[GGA-PBEsol] Pb2SeTe [Pmm2], +0.8% [010] uniaxial strain: E_strain = 0.733 meV per atom, σ_uniaxial (tensile > 0) = 0.931 GPa
[GGA-PBEsol] scandium thallium indium sulfide (Sc6Tl2InS3) [C2/m]: formation energy per atom = -1.24 eV/atom